First-principles data

1. In3P2Sb (space group P3m1), Sn substituting for Sb, 1 in 4: WC (remark: doubtful) cell spin magnetic moment 0.403 μ_B, highest spin moment of any atom 0.049 μ_B
2. zinc blende FeN (1 1 0) (space group F-43m, cubic), 9.0 Å film: WC vacuum work function 4.99 eV
3. WMo3S5Se3 (space group Cm, monoclinic), neutral antisite Se on the S sublattice (Se_{S}) (site 4 of 5), 24-atom cell, from the pure elements: rev-vdW-DF2 (remark: doubtful: it includes the strain energy of another functional's geometry) formation energy E_f 0.82 eV
4. Al3Ni (space group Pm-3m), (111) surface, 11.1 Å film: DFT (PBE) average DOS within approximately ±0.2 eV of the Fermi level 0.389 states/eV per atom
5. ZrN (10-10) (space group P63/mmc, hexagonal), 11.1 Å film: DFT (PBE) surface energy 2.04 J/m^2
6. α-cristobalite-like CO2 (1 0 0), 10.2 Å film: DFT (PBE) average nearest-neighbour interatomic distance 1.323 Å, film thickness t from the outermost nuclear positions 11.12 Å, separation of the closest pair of atoms 1.184 Å
7. Ru2Al3 (space group I4/mmm, tetragonal): DFT (LDA) average DOS within approximately ±0.2 eV of the Fermi level 0.263 states/eV per atom
8. Ge2SSe (space group Pmc21), sheet, 1 layer: DFT (PBEsol) conduction band minimum below the vacuum level 3.46 eV
9. PdPtSi (space group Pm): DFT (PBEsol) formation energy from the elements -0.75 eV/atom
10. orthorhombic Ni2Ge: DFT (PBE) formation energy from the elements -0.29 eV/atom [lab value: formation enthalpy = -110.1 kJ/mol]
11. Pt2Ni2GeSi3 (space group Pm, monoclinic), neutral Pt-site vacancy (V_{Pt}) (site 2 of 2), 32-atom cell, from the pure elements: DFT (PBE) (remark: doubtful: it includes the strain energy of another functional's geometry) formation energy E_f 1.56 eV
12. TiAlO3 (space group R3c, rhombohedral), neutral Ti-site vacancy (V_{Ti}), 40-atom cell: DFT (PBEsol) average DOS within approximately ±0.4 eV of the Fermi level 0.325 states/eV per atom, spin polarization ratio near the Fermi energy 81.66 %, cell spin magnetic moment 4 μ_B, highest spin moment of any atom 0.526 μ_B